First-principles data

## NiSi₂(111) slab with one Ta atom substituted at the Ni site 0.7 Å below its Si-terminated surface
r2SCAN+rVV10 on rescaled rev-vdW-DF2 geometries results
remark: the same calculation in rev-vdW-DF2 missed its lab check on pure metals; reference state: a whole plane shifted sideways, so it may depend on the slab's size
segregation energy relative to the equivalent site 3.8 Å below the surface (negative if this site is favored): -1.20 eV

## titanium nitride (TiN) (Fm3̄m), randomly distributed substitutional C on N sites, 5.8 per 100 lattice sites, or 12% of the N sites
DFT-PBEsol results
Fermi-level DOS per atom: 0.38 states/(eV atom)

## H-terminated Si(100)-(2×1) (one H per dimer atom), band of the symmetric B-Cl stretch of Cl bonded to B (mixed with the motion of the slab's own bonds; Si-B stretch of B bonded to two Cl and Si; one mode per cell) at the reacting site after the step Si-H* + BCl3 → Si-BCl2* + HCl, 1.2 nm² cell
r2SCAN+rVV10 results
remark: not checked against measurements; this method's intensities are noisy on Si and Ge, and weak ones by twofold or more; the product may have lower forms; less sure, as it couples to atoms that were held
infrared band strength per cell for out-of-plane polarisation: 3.2 km/mol

## boron-doped AlN, hexagonal BN-like polymorph with planarity enforced, 16.7% cation-site doping, clamped to the wurtzite phase's (0001) plane at -1% biaxial strain, one quasi-random Al40B8N48 cell
DFT (LDA) results
remark: not checked against measurements
total energy relative to the wurtzite-structure film: 410.2 meV per formula unit

## one Na atom on free-standing pristine monolayer 1T-PtSe2, where it lands, in a periodic sheet of 48 atoms
r2SCAN+rVV10 results
remark: the spin state depends on the k-mesh
HOMO energy relative to the vacuum level on the atom's side: -3.90 eV
bottom empty electronic level, measured from the vacuum level on the side where the atom sits: -3.59 eV

## the reaction CHNH2* → CNH2* + H* on Al/Co-terminated CoAl(110)
harmonic transition-state theory on RPBE//rev-vdW-DF2 results
remark: the saddle is mainly another motion than the bond's breaking
log10(kf/s⁻¹) at 200 °C: 11.6
log10(kf/s⁻¹) at 300 °C: 11.9
log10(kf/s⁻¹) at 400 °C: 12.1
300 °C reverse rate constant per site at unit coverages, log10(k/s⁻¹): 0.5

## N_O defect in a-In-Ga-O (In/Ga = 1/1), at an O site originally bonded to Ga at 1.90 Å, Ga at 1.92 Å, In at 2.24 Å
HISS results
remark: a learned potential made the glass; not checked against measurements, and a related check on crystals missed; a single hole may be bound too weakly; one site in one model; may include the glass's own relaxation; includes a lasting rearrangement of the glass
effective electron–electron correlation energy U: -0.24 eV

## clean Si₀.₂₅Ge₀.₇₅(001)-(2×1), reaction SiH3CH3(g) → SiH2CH3* + H* (dissociative adsorption) at the two atoms of one dimer (bare Si and bare Si), 2.51 nm² cell
r2SCAN+rVV10 results
remark: one random arrangement of the alloy
R(Si-Si) in the transition-state geometry, new bond: 2.80 Å
R(H-Si) in the transition-state geometry, new bond: 1.60 Å
TS bond length of the Si–H bond that is cleaved: 1.73 Å
lower bound on the magnitude of the imaginary frequency at the transition state: 140 1/cm

## perovskite (SrTiO₃)_4 containing 1 substitutional Zr at Ti positions, (001) film at +1% biaxial strain, space group P1
r2SCAN+rVV10 results
remark: not checked against measurements; for one orientation of the dopants
total-energy difference (strained minus stress-free cell): 19.2 meV per formula unit
½(σ11 + σ22) in the film plane (positive when tensile): 3.0 GPa

## isolated Li atom dissolved interstitially in a-C:H (H atomic fraction 36%), charge +1, Fermi level at mid-gap, mean over cells' lowest sites
DFT-r2SCAN results
remark: not checked against measurements; the glass is a bond-switching model
heat of solution relative to bulk Li: -0.02 eV
E_sol (ref. free Li atom): -1.59 eV

## amorphous HfO₂ with 6.7 OH/nm², reaction O-H* + MoO2Cl2 → O-MoO2Cl* + HCl at a full inhibitor layer of 3-hexyne (bound by hexyne + H* → C6H11*; 2.5 per nm²), 1.19 nm² cell, gas at 10 Pa
transition-state theory on rev-vdW-DF2//r2SCAN+rVV10 results
remark: not checked against measurements; an unconfirmed saddle; one patch of a glass that a learned potential made; with estimated vibrations
lg(r_net / s⁻¹) per site, competing pathways excluded, T = 250 °C: -4.6
lg(r_net / s⁻¹) per site, competing pathways excluded, T = 400 °C: -3.8
lg(r_net / s⁻¹) per site, competing pathways excluded, T = 550 °C: -3.2

## bare Co(0001), reaction MoOCl4 → MoCl4* + O*, 0.84 nm² cell, gas at 10 Pa
transition-state theory on r2SCAN+rVV10 results
remark: this method missed its lab check on sticking probabilities; other bonds change too; the adsorbed molecule has a nearly broken bond; the path was followed in a higher electronic state; with estimated vibrations
log10 of the forward prefactor in s⁻¹ at 250 °C, with the adsorbed state as the initial state: 12.5
log10 of the first-order rate constant for reaction of the adsorbed species, in s⁻¹, at 250 °C: 3.7

## interstitial N₂ molecule in amorphous In-Ga-Zn oxide (In:Ga:Zn = 1:3:2), charge 0, as an N2 molecule, with N bonded to no metal, and N bonded to no metal
DFT-r2SCAN results
remark: a learned potential made the glass
bond length d(N-N): 1.094 Å
maximum harmonic wavenumber ν̃_max of the defect atoms, host held fixed: 2380 1/cm
average Bader charge of those N atoms: -0.06 e

## pristine Cu(111), ordered monolayer of the amine C6H7N (R-NH2 → RNH2*, R = phenyl)
BEEF-vdW on rev-vdW-DF2 geometries results
remark: not checked against measurements; a small difference, which magnifies errors; at one density or more, not every molecule is bonded to the surface
differential reaction energy per molecule from 3.64 to 4.55 molecules/nm² (negative = favorable): -0.5 eV
differential reaction energy per molecule from 4.55 to 5.21 molecules/nm² (negative = favorable): 0.2 eV

## O_C in the TaC(001)/m-HfO₂(001)/TaC(001) stack, 1.1 Å from the electrode's outer plane at interface 1, at a site bonded to 1 Hf + 5 Ta, 7.5×10¹³ per cm²
DFT-r2SCAN results
remark: one site in one model; the defect moves or rebonds away from this site; includes another atom's leaving its site
distance from the O atom to its nearest bonded neighbour, Hf: 1.96 Å
net atomic charge of O from Bader analysis: -1.34 e

## dimolybdenum carbide (Mo₂C) (Pbcn), interstitial Co (Coᵢ)
RPBE on r2SCAN geometries results
remark: not checked against measurements
heat of solution of Co from bulk cobalt: 3.38 eV